| Crystal | Space group | Theory | Theoretical direct gap Eg,dir [eV] |
|---|---|---|---|
| Mg2HgSe2Te | Cm | DFT-r2SCAN | 1.490 |